Simulation summary

| compound | symmetry | system | method | result |
|---|---|---|---|---|
| VMnCo2 | Fm-3m | - | r²SCAN | largest atomic moment 3.36 μB; magnetisation 1.45 T; size of the spin polarisation at Fermi level 74 %; lead of parallel spins over the best other order 110 meV per magnetic atom |
| V2ReN3 | P-6m2 | - | r²SCAN | net magnetic moment 0.00 μB/atom |
| InCaSrNaO$_4$ | P2/c, No. 13 | - | r²SCAN | energy above competing phases 28 meV/atom |
| Cu19As2 | P-3 | (12-31) surface | r²SCAN | surface energy 1.27 J/m2 |
| AlAgLiBS$_4$ | I-4, No. 82 | - | r²SCAN | shear modulus 28 GPa; Young's modulus 75 GPa |
| YNi4P4 | P4/mmm | (001) surface, no spin | r²SCAN | surface energy 0.83 J/m2 |
| ScH2Br | P21/m | - | r²SCAN | density 3.08 g/cm³; cohesive energy 3.49 eV/atom |
| Mg2Ta2Mo3Si2N10 | R3m | (0001) surface | r²SCAN | surface energy 0.04 J/m2 |
| CaBa$_2$H$_6$ | Cmce, No. 64 | - | HSE06 | calculated band gap 3.36 eV |
| WFe39Co2Si12As4 | Cmm2 | - | r²SCAN | volume 12.1 Å³/atom |
| Mg2CdTe3 | Cmc21 | (010) surface | DD-RSH-CAM, as a correction to r2SCAN+rVV10 | ionisation energy by DD-RSH-CAM 6.50 eV; electron affinity by DD-RSH-CAM 3.26 eV |
| Al$_2$AcLa$_2$N$_3$ | I4/mmm, No. 139 | - | r²SCAN | formation energy -1.13 eV/atom |